Calculated properties

| crystal | symmetry | functional | magnetic moment per atom [μB per atom] |
|---|---|---|---|
| CsNpS₄Ti | #2 | r2SCAN+rVV10 | 0.00 |
| La2Ni9Ga | Cmmm | r2SCAN meta-GGA | 0.15 |
| K3VCl7 | Cm | r2SCAN+U+rVV10 | 0.09 |
| Br₆Cs₂Pu | #225 | r2SCAN+rVV10 | 0.00 |
| Co₁₃Rh₃ | #187 | r2SCAN meta-GGA | 1.71 |
| I₁₂LiMn₅ | #12 | r2SCAN+U+rVV10 | 1.33 |
| Ti3Fe2Ga3 | P-62m | r2SCAN meta-GGA | 0.22 |
| F₁₆Mn₇ | #148 | r2SCAN+U | 0.00 |
| Ce₂F₄Se₂Sr | #139 | r2SCAN meta-GGA | 0.00 |
| orthorhombic langbeinite-type Co₂K₂O₁₂S₃ | - | r2SCAN+U | 0.00 |
| CoLaSb₃ | #57 | r2SCAN meta-GGA | 0.13 |
| Co₄Ga₃Mn | #47 | r2SCAN meta-GGA | 0.64 |